Calculated properties

Within r2SCAN+rVV10//rev-vdW-DF2, the reaction HCOOH* → HCO* + OH* on Mo(110) precovered with 2.3 (EtCp) per nm² (surface cell area 1.75 nm²) (remark: the same calculation in rev-vdW-DF2 missed its lab check on clean surfaces' barriers) is found to have a forward activation barrier from the adsorbed reactant of 0.22 eV and a reverse activation barrier from the separately adsorbed products of 1.63 eV.

The Y_Hf-N_O associate in hafnon (hafnium silicate) (charge 0, spin 1, about Cs symmetry, nucleus: Hf with 7 O at 2.04 to 2.30 Å and 1 N at 2.23 Å, 2.23 Å from the atom with the most spin) was studied in PBEsol on HSE06 geometries, where its spin-up minus spin-down electron count in the atom's Voronoi cell equals -0.015 electrons.

Within r²SCAN, the Ga_Zr-Al_Zr associate in monoclinic zirconia (most stable geometry for each charge state) (remark: not checked against measurements) is found to have a lowest principal value of the force dipole tensor at defect charge q = 0 (positive when it dilates the crystal) of -13.2 eV, an intermediate eigenvalue of the elastic dipole tensor in charge state 0 (positive for lattice expansion) of -11.1 eV and a largest principal value of the elastic dipole tensor in charge state 0 (positive for lattice expansion) of 1.7 eV.

The Li_Ga-Ge_Ga associate in wurtzite gallium nitride in P6₃mc (most stable geometry for each charge state) was studied in DD-r2SCAN (remark: not checked against measurements), where its lowest of the three principal elastic dipole components, charge +1, Fermi level pinned to the VBM (positive = lattice dilation) equals -0.4 eV, its P2 (principal elastic dipole components ordered P1 ≤ P2 ≤ P3, positive = expansive), q = +1, EF = E_VBM equals 3.3 eV and its largest elastic dipole eigenvalue at charge +1, Fermi energy at the valence-band maximum (positive if the lattice expands) equals 6.9 eV.

P_C at the C core of the basal-plane 30° Shockley partial dislocation in hexagonal SiC (silicon carbide) in P6₃mc (4H polytype, Burgers vector 1/3⟨1-100⟩, line along ⟨11-20⟩, glide plane (0001), core structure: glide set, with its core atoms paired along the line, one defect per 12.3 Å of line) was studied in r²SCAN (remark: this method missed its lab check in Si), where its binding energy to the dislocation (positive = attractive) at a Fermi level 0.44 eV above the VBM equals 1.29 eV and its binding energy to the dislocation (positive = attractive) at a Fermi level 1.85 eV above the VBM equals 1.65 eV.

A Ge_Te center in cubic ordered Mg₀.₇₅Cd₀.₂₅Te in P4̄3m (ordered alloy, at the chemical-potential limit that minimizes the defect formation energy, μ_Ge = 0 eV and μ_Te = -1.03 eV referenced to the elements) was studied in r2SCAN+rVV10 with HSE06 band edges (remark: not checked against measurements), where its defect formation energy at the valence band maximum (q = +3) equals 1.21 eV, its defect formation energy at the valence band maximum (q = +2) equals 1.32 eV, its defect formation energy at the valence band maximum (q = +1) equals 2.03 eV, its defect formation energy at the valence band maximum (q = 0) equals 2.76 eV, its defect formation energy at the valence band maximum (q = -1) equals 4.23 eV and its defect formation energy at the valence band maximum (q = -2) equals 6.48 eV.

Within r²SCAN, the recoil ejection of H from the surface of silicon (110) terminated by hydrogen on each top silicon atom, then given 6.4 more hydrogen atoms per nm² (outermost H atom with 1 H-Si bond to the surface, recoil along the outward surface normal, 1.25 nm² cell, 0 K) (remark: this method missed its lab check on differences between elements' cohesive energies) is found to have an energy to remove a neutral H atom to infinity without relaxation of 3.82 eV.

polar orthorhombic (Pca21) HfO₂ with Pr on 12.5% of the cation sites and compensating vacancies on 3.12% of the O sites (fully relaxed, one Hf₂₈Pr₄O₆₂ SQS, uniform shift-across (SA) switching path through Pbcm, O passing through the cation planes) was studied in r2SCAN+rVV10 (remark: not checked against measurements; the polar phase is strongly distorted; includes an atom's hop to another site), where its polarization reversal barrier equals 186.4 meV per formula unit, its E_reversed − E_initial (dopants fixed in place) equals 25.0 meV per formula unit and its ½ΔP on switching, c-axis component equals 74.6 μC/cm2.

gaseous In(NH2)(NHtBu)2 (name: amidobis(tert-butylamido)indium) was studied in r2SCAN-D4//ωB97X-D3(BJ) (remark: not checked against measurements), where its first vertical ionization energy equals 7.21 eV, its first adiabatic ionization energy equals 7.03 eV, its adiabatic EA equals 0.79 eV and its vertical detachment energy (VDE) of the anion equals 1.47 eV.

The recoil ejection of Cl from the surface of rearranged amorphous Al₂O₃ with OH, then modified by adding 0.9 HCl per nm² (Cl atom 0.34 Å below the topmost atom, with 1 Cl-Al bond to the surface, 6.255 eV recoil along the outward surface normal, 1.11 nm² cell, 0 K, single trajectory) was studied in r2SCAN molecular dynamics (remark: a learned potential made the glass), where its magnetization integrated over the atomic spheres of the Cl at 8.8 fs equals 0.00 Bohr magnetons, its magnetization integrated over the atomic spheres of the Cl at 19.3 fs equals 0.00 Bohr magnetons, its magnetization integrated over the atomic spheres of the Cl at 29.8 fs equals 0.00 Bohr magnetons, its magnetization integrated over the atomic spheres of the Cl at 41.8 fs equals 0.00 Bohr magnetons and its magnetization integrated over the atomic spheres of the Cl at 55.3 fs equals 0.00 Bohr magnetons.

Within r2SCAN+rVV10, wurtzite-phase BeO (stress-free, uniform polarization reversal through the layered hexagonal structure) is found to have a ½ΔP on switching, c-axis component of 124.4 μC/cm2, a mean displacement of the anion sublattice relative to the cation sublattice of 1.069 angstrom and a path-averaged effective charge of an anion of -1.98 e.

Within r2SCAN with half a core hole, an O atom (neighbours Ga at 1.90 Å (which has 4 O), Ga at 1.90 Å (4 O), Ga at 2.01 Å (5 O), Zn at 2.22 Å (5 O); 2.72 Å from the defect) at an O vacancy (charge +2; the missing O was bonded to 2 Ga and 1 Zn; nearest metals Zn at 2.4 Å, Ga at 2.5 Å, Ga at 2.8 Å, Ga at 2.9 Å and Zn at 3.3 Å) in amorphous Ga-Zn-O with Ga:Zn = 2:1 (convolved with a 1 eV broadening function, energies calibrated on the observed peak of ZnO) (remark: such values missed their lab check; a learned potential made the glass) is found to have an O K-edge absorption onset at a cross section of 0.25 Mb of 532.99 eV, a center of gravity of the O K-edge absorption from 528 to 548 eV of 539.31 eV, a X-ray absorption peak energy Ep (O K edge, 1st of 3 peaks) of 534.8 eV, a photon energy of O K-edge absorption peak 2 of 3 of 537.2 eV and an energy of the 3rd of 3 peaks in the O K-edge XAS spectrum of 539.4 eV.

an Rh atom dissolved interstitially in amorphous Y₂Si₂O₇ (charge state -1, EF at midgap, averaged over the lowest-energy site of each cell) was studied in r2SCAN+rVV10 on r2SCAN geometries (remark: not checked against measurements; a learned potential made the glass), where its solution energy referenced to bulk Rh equals 3.18 eV and its insertion energy relative to an isolated Rh atom equals -2.61 eV.

an isolated Fe adatom at the A-type step (square microfacet) of Au(111) was studied in transition-state theory on PBEsol with r2SCAN+rVV10's prefactor (remark: the same calculation in r2SCAN+rVV10 missed its lab check on barriers; the adatom is metastable, as it's lower once it enters or rearranges the surface), where its jump rate per path over the step edge to the lower terrace at 25 °C equals 610 s⁻¹, its jump rate per path over the step edge to the lower terrace at 100 °C equals 55000 s⁻¹, its jump rate per path over the step edge to the lower terrace at 250 °C equals 9.4e+06 s⁻¹ and its jump rate per path over the step edge to the lower terrace at 400 °C equals 1.6e+08 s⁻¹.

Within r2SCAN+rVV10, ZrO₂:Ho (18.8 cat%) in the monoclinic P21/c phase with compensating V_O on 4.69% of sites (zero pressure, one Zr₂₆Ho₆O₆₁ SQS) is found to have a mean Born charge of holmium of 3.90 e, a mean Born charge of zirconium of 5.20 e and a mean Born charge of oxygen of -2.60 e.

Within HISS, the V_Ge-B_Ge associate in germanium-I (total spin moment of 1 μB in the 0 charge state and 0 μB in the -1 charge state) (remark: the spin is unsure; a lower electronic state was found; the pair isn't bound at some charges; from an extrapolated curve; such barriers missed their lab check, and real ones can be far lower) is found to have a classical hole-capture energy barrier from the crossing of the configuration-coordinate curves, initial charge -1 of 0.06 eV.